| Compound | Space group | System | Theory | Calculated bandgap energy [eV] | experimental value |
|---|---|---|---|---|---|
| Fe₇Ga | I4/mmm | +3% biaxial (110) strain at constant perpendicular cell length | hybrid DFT (HSE06) | 0.00 | - |
| Sr4Zr3PbO12 | Im-3m | - | hybrid DFT (HSE06) | 4.35 | - |
| BaZnOSe | P3m1 | - | HISS+SOC | 3.31 | - |
| Ga₃AlP₂Sb₂ | Cmm2 | uniaxial [001] strain of +1.5% | GW (G0W0 from HSE06) | 1.07 | - |
| Mg₃ZnO₄ | Cmmm | at 6 gigapascals | AM05 | 3.53 | - |
| CdIn2SiN4 | I-42m | at 5 GPa | evGW@r2SCAN | 1.85 | - |
| Sc₄SbTe₄ | C2/m | uniaxial [001] strain of -1% | DFT (LDA) | 0.00 | - |
| Rb2TeS2 | Cmc21 | - | HISS | 2.42 | - |
| 6H-CdI₂ | P3m1 | - | hybrid DFT (HSE06) | 3.21 | CdI2 (phase not stated): band gap 3.5 eV |
| SnGeSe₄ | P4̄2c | - | DFT (PBEsol) | 0.30 | - |
| ScFBrI | R3m | - | B3LYP | 2.92 | - |
| KGeO₂H | Cmcm | - | B3PW91 | 5.30 | - |
| SiGeO4 | Cc | +1.6% biaxial strain in the (001) plane, other dimensions held | rev-vdW-DF2 | 4.53 | - |
| GeTe2 | Fdd2 | - | SCAN | 0.82 | GeTe2 (cubic): optical gap 0.7 eV (film, annealed at 200 °C, crystallised, some Te-Te bonds, Tauc plot) |
| Y₂Ga₂Al₃As₇ | R3m | - | hybrid DFT (HSE06) | 1.55 | - |
| Ca₄Ta₂O₉ | P6₃/m | - | r2SCANh+SOC | 5.95 | - |
| LaPdInGa2 | F222 | - | HISS | 0.00 | - |
| AgBC₄PN₃ | R3m | - | hybrid DFT (HSE06) | 4.96 | - |
| tetragonal rutile SnO₂ | - | uniaxial [100] strain of -1.2% | hybrid DFT (HSE06) | 2.89 | unstrained SnO2 (tetragonal, P42/mnm): band gap 3.6 eV |
| MgSrRh4 | F-43m | - | DFT (r2SCAN) | 0.00 | - |
| La₂Mn₂O₃Te₂ | I4/mmm | -1.6% equibiaxial strain in (100) | hybrid DFT (HSE06) | 2.19 | - |
| Zn₅HgO₆ | C2/m | - | BEEF-vdW | 0.00 | - |
| double perovskite Cs₂NaYF₆ | - | - | AK13 | 9.20 | - |
| In₅GaAs₂Sb₄ | C2 | +4.5% biaxial (001) strain at constant perpendicular cell length | hybrid DFT (HSE06) | 0.00 | - |